Simulation summary

Compound; Space group; Case; Method; Remark; Result
θ-Al2O3; C2/m, no. 12; F(O)–Mg(Al) pair, charge +1, spin 1/2, on the O site with 3 Al at a mean 1.83 Å and the Al site with 6 O at a mean 1.93 Å, about C1 symmetry, nucleus: F with 2 Al at 1.78 to 2.09 Å and 1 Mg at 2.13 Å, part of the defect, 3.11 Å from the atom with the most spin; DD-PBE0 on HSE06 geometries; HSE06, which gave the structure, may spread the hole too far; "isotropic ¹⁹F hyperfine coupling a -2.81 MHz; axial ¹⁹F hyperfine coupling b (A∥ = a + 2b) 1.60 MHz; net spin on the atom (in its Voronoi cell) -0.001 electrons"
the aqueous oxidation of the Ge-Ge bond of Ge(GeH3)3-GeH3 (a cluster model of germanium) by H2O2 with HCl; -; 3 further explicit waters, etchant at 1 mol/L, its parts already together, one-step oxidation; LC-ωPBE-D3(BJ)/SMD//B3LYP-D4; this method missed its lab check; "Gibbs energy of the reactant complex relative to the separated reactants (25 °C) 21.8 kJ/mol; Gibbs energy of the transition state relative to the separated reactants (2 Ge-O bonds form, Ge-Ge breaks and O-O breaks, 25 °C) 172.5 kJ/mol; Gibbs energy of the product complex relative to the separated reactants (25 °C) -328.3 kJ/mol"
Mo(110) with O occupying threefold hollows at half-monolayer coverage, (2×1); -; "band of the in-plane vibration of H bonded to three Mo (the lower in wavenumber of 2 such; 2 modes per cell) at the reacting site after the step H2 → H* + H* (H2 dissociates at a bond to H), 1.1 nm² cell"; r2SCAN+rVV10; "such values missed their lab check in r2SCAN+rVV10; the product may have lower forms"; "harmonic wavenumber (intensity-weighted mean) 687 cm-1; harmonic wavenumber with D in place of H 486 cm-1"
amorphous In-Ga oxide (In:Ga = 2:1); -; "Ga atom (bonded to 6 O; to 5 O without the defect; 3.81 Å from the defect) at interstitial H (charge -1; as H on metal; nearest metals In at 1.7 Å, Ga at 2.6 Å, In at 2.8 Å, In at 3.0 Å and In at 3.4 Å)"; HSE06 on r2SCAN geometries; "such values missed their lab check; a learned potential made the glass; usually not the lowest form at this charge; includes a lasting rearrangement of the glass"; quadrupole coupling C_Q of ⁷¹Ga -23.0 MHz